{"formula": "nickelous oxalate (NiC2O4)", "sg": "P21/c", "case": "(011) facet", "xc": "r2SCAN+U", "γ_surf [J m-2]": 0.3}
{"formula": "GeO4Ti", "sg": "P2/c", "xc": "r²SCAN", "G-modulus [GPa]": 119, "Young's modulus [GPa]": 308}
{"formula": "MnPd2", "sg": "Pnma", "xc": "r²SCAN", "largest local moment [μ_B]": 4.16, "μ_0M_s [T]": 0.00, "spin polarization ratio at the Fermi energy (absolute value) [%]": 0.00, "energetic preference for ferromagnetism over the lowest-lying alternative ordering [meV per magnetic atom]": -87.8, "measured": "ordered moment = 4 μB (orthorhombic, powder, for Mn, sample with 32 at% Mn, neutron diffraction)"}
{"formula": "Te4TlY", "sg": "P4/nbm", "xc": "r2SCAN+rVV10", "mass density [g/cm^3]": 6.76, "formation energy ΔEcp relative to the most competing phases [meV/atom]": 8, "cohesive energy (E_coh) [eV per atom]": 3.61}